formula & symmetry & case & functional & remark & result \\
\hline
Ba4SeTe3 & Pmmm & at 6 GPa & r2SCAN meta-GGA & without LO-TO splitting & highest optical phonon frequency at Γ 145 1/cm \\
ScInGa₂N₄ & R-3m & +2.4% (0001) biaxial strain & PET-OMAD-S (machine-learned potential) & - & strain energy per atom 16.88 meV/atom; mean in-plane normal stress in the tension-positive convention 10.13 GPa \\